DFT results

A random alloy of Cd0.886Mg0.114Se in F-43m was studied in r²SCAN+rVV10, where its average cadmium–selenium nearest-neighbour (NN) separation equals 2.64 Å and its average magnesium–selenium nearest-neighbour (NN) separation equals 2.57 Å.

Within r²SCAN+rVV10, a random alloy of GeS0.5Se0.5 in Pnma is found to have an average germanium–sulfur nearest-neighbour (NN) separation of 2.43 Å and an average germanium–selenium nearest-neighbour (NN) separation of 2.55 Å.

A chemically disordered alloy of HfMnAl in P6$_{3}$/mmc was studied in r2SCAN meta-GGA, where its average hafnium–manganese nearest-neighbour (NN) separation equals 3.03 Å, its average hafnium–aluminum nearest-neighbour (NN) separation equals 3.05 Å, its mean nearest-neighbour Mn–Mn distance equals 2.57 Å, its average manganese–aluminum nearest-neighbour (NN) separation equals 2.61 Å and its mean nearest-neighbour Al–Al distance equals 2.66 Å.

A chemically disordered alloy of W$_{x}$Rh$_{1-x}$O$_{2}$ (x = 0.5) in P4$_{2}$/mnm was studied in r²SCAN+U, where its average tungsten–oxygen nearest-neighbour (NN) separation equals 1.99 Å and its average rhodium–oxygen nearest-neighbour (NN) separation equals 2.02 Å.